monoclinic CaOBr in C2/m, neutral H(i), 24 atoms per supercell
functional: TM
cell spin magnetic moment: 0.982 μ_B
maximum spin magnetic moment on a single atom: 0.086 μ_B

cubic Ba2LaFeO6 in Fm-3m
functional: GGA-PBEsol
remark: not the ground state
electron effective mass: 0.95 m_e

trigonal CsSrSbBr6 in P312, (11-20) facet, 11.4 Å thick
functional: vdW-DF2
remark: doubtful: the cells may differ in a second way, such as a distortion that only some of them made, so their differences needn't come from the stated change
E_vac − E_VBM: 6.60 eV

Ba8Au2P in C2/m, (010) surface, 9.9 Å film
functional: HSE
calculated E_gap: 0.00 eV

tetragonal PtPd9Sn2 in P4/mmm, Pb(Sn), 1 in every 8 substituted
functional: MS1
remark: doubtful: it includes the strain energy of another functional's geometry
substitutional energy: 1.20 eV

tetragonal WCr8 in I4/mmm
functional: TASK
DOS near EF (about ±0.2 eV): 0.549 states/eV per atom

tetragonal V3PdCu in I4mm, (110) facet, 8.5 Å thick
functional: optPBE-vdW
calculated E_gap: 0.00 eV

monoclinic LaBS3 in P21/m, (100) facet, 5.0 Å thick
functional: DFT-LDA
E_vac − E_VBM: 5.87 eV

triclinic AgGaClBr3 in P1
functional: HSE
atomic volume: 35.3 Å³/atom

monoclinic In5N2P3 in Cm
functional: SevenNet-l3i5 (machine-learned potential)
remark: without LO-TO splitting
ω_max(Γ): 447 cm⁻¹

Ta4PtNi, (101) slab, thickness ≈ 8 Å, Co substituted for the outermost Ni
functional: HSE
calculated E_gap: 0.00 eV

Y6BS5 in C2/m, neutral S interstitial, 36-atom cell, from the pure elements
functional: r2SCAN+SOC
remark: doubtful: it includes the strain energy of another functional's geometry
E_f: 0.96 eV